First-principles data

At the r²SCAN level, Bi3KO4Cl2 (Cmcm, no. 63) shows a ΔEf of -1.54 eV per atom.
According to r²SCAN, NbRb2F7 (C2/c, no. 15) has a dNN(Nb–F) of 1.94 Å and a dNN(Rb–F) of 2.73 Å.
At the r²SCAN+rVV10 level, ZnSb2H4F16 (P-1) shows a mean atoms-in-molecules (AIM) charge on Zn of 1.57 e, a mean atoms-in-molecules (AIM) charge on Sb of 3.40 e, a mean atoms-in-molecules (AIM) charge on H of 0.77 e and a mean atoms-in-molecules (AIM) charge on F of -0.72 e.
According to r²SCAN+SOC, SrPbZn2F8 (I-4) has a r2SCAN band gap with spin-orbit coupling of 5.11 eV.